Q: What does DFT (PBEsol) give for Pd2TeSe2S (No. 4)?
A: The formation energy is -0.27 eV/atom.

Task: estimate the PET-OMat-S+D3(BJ) (machine-learned potential) result for ordered GaTe0.5Se0.5 (No. 156).
Answer: formation energy -0.41 eV/atom

Task: estimate the PET-MAD-S 1.6 (machine-learned potential) result for Ca2AuBi (No. 225).
Answer: formation energy -0.92 eV/atom

Q: What does hybrid DFT (HSE06) give for PdNiAu6 (I4/mmm) (remark: doubtful: it includes the strain energy of another functional's geometry)?
A: The formation energy is 0.03 eV/atom.

Task: estimate the hybrid DFT (HSE06) result for CdHg2Se3 (No. 36).
Answer: formation energy -0.45 eV/atom

Measurements on MgMoO4 (C2/m) find a formation enthalpy of -329.9 kcal/mol (298 K).
Q: What does rVV10 give for magnesium molybdate (No. 15)?
A: The formation energy is -2.45 eV/atom.

Task: estimate the hybrid DFT (HSE06) result for In6NP3As2 (No. 8) (remark: doubtful: it includes the strain energy of another functional's geometry).
Answer: formation energy -0.17 eV/atom

Task: estimate the SevenNet-0 (machine-learned potential) result for YScSn (No. 129).
Answer: formation energy -0.72 eV/atom

Q: What does DFT (LDA) give for ZnCdAs2O7 (No. 1) (remark: doubtful: it includes the strain energy of another functional's geometry)?
A: The formation energy is -1.49 eV/atom.

Task: estimate the DFT (r2SCAN) result for ordered FeGa0.25Al0.75 (No. 47) (remark: doubtful: it includes the strain energy of another functional's geometry).
Answer: formation energy -0.07 eV/atom

Task: estimate the r2SCAN+SOC result for TiNb2Ru3 (No. 164).
Answer: formation energy -0.42 eV/atom

Task: estimate the DFT (LDA) result for a 2D sheet of Ta3CSe3 (No. 148) (layer number N = 1) (remark: doubtful: it includes the strain energy of another functional's geometry).
Answer: formation energy -0.70 eV/atom

Task: estimate the SevenNet-l3i5 (machine-learned potential) result for Sc2BiSbO8 (Cmmm).
Answer: formation energy -2.14 eV/atom

Task: estimate the r2SCAN+D3(BJ) result for Hf6NO (R-3) (remark: doubtful: it includes the strain energy of another functional's geometry).
Answer: formation energy -1.28 eV/atom

Q: What does PET-OMAD-S (machine-learned potential) give for SrCaCd2P3 (No. 8)?
A: The formation energy is -0.74 eV/atom.

Q: What does DFT (r2SCAN) give for Ni2Sn3 (R-3c)?
A: The formation energy is -0.12 eV/atom.

Task: estimate the hybrid DFT (HSE06) result for K2LiAg3V2O8 (No. 81).
Answer: formation energy -1.76 eV/atom

Task: estimate the DFT (r2SCAN) result for Mg2ScPd (No. 216).
Answer: formation energy -0.42 eV/atom

Q: What does optPBE-vdW give for Rh3Ni (No. 139) (remark: doubtful: it includes the strain energy of another functional's geometry)?
A: The formation energy is 0.05 eV/atom.

Q: What does OFR2 give for Sr8Mg (No. 139) (remark: doubtful: it includes the strain energy of another functional's geometry)?
A: The formation energy is 0.03 eV/atom.

Task: estimate the rev-vdW-DF2 result for MgAlFe2Ni4C2 (No. 139) (remark: doubtful: it includes the strain energy of another functional's geometry).
Answer: formation energy -0.18 eV/atom

Task: estimate the WC result for ordered Sn0.25Si1.75C (No. 8) (remark: doubtful: it includes the strain energy of another functional's geometry).
Answer: formation energy 0.36 eV/atom

Task: estimate the PET-MAD-S 1.6 (machine-learned potential) result for LaY2Lu3N6 (C2/m).
Answer: formation energy -1.96 eV/atom

Task: estimate the mBEEF result for ScCrAs2 (No. 166) (remark: doubtful: it includes the strain energy of another functional's geometry).
Answer: formation energy -0.86 eV/atom

Task: estimate the hybrid DFT (HSE06) result for KNaHg2Br6 (No. 148).
Answer: formation energy -1.09 eV/atom

Task: estimate the DFT (r2SCAN) result for Fe5CoPt4 (Pmmm).
Answer: formation energy -0.27 eV/atom

Task: estimate the DFT (PBEsol) result for La3Ni2Si3 (Cmcm).
Answer: formation energy -0.73 eV/atom

Q: What does PET-OMat-S (machine-learned potential) give for Sc4BiTe3 (Pmmm)?
A: The formation energy is -0.99 eV/atom.

Task: estimate the DFT (PBEsol) result for In2CuAu3Sn3 (No. 156).
Answer: formation energy -0.14 eV/atom

Task: estimate the r2SCAN+D3(BJ)-ATM result for BaPtZn3 (No. 36).
Answer: formation energy -0.44 eV/atom

Task: estimate the DFT (r2SCAN) result for In3PAs2 (Pm).
Answer: formation energy -0.38 eV/atom

Q: What does RPA@r2SCAN give for Ta3NbB4 (Pm-3m)?
A: The formation energy is -0.67 eV/atom.